DFT results

Calculations on CaMgLa2 (space group Fm-3m) with r²SCAN yield an enthalpy of formation of 0.01 eV/atom.

Calculations on Ba2MgTe2I2 (space group I4/mmm) with PBEsol yield an enthalpy of formation of -1.54 eV/atom.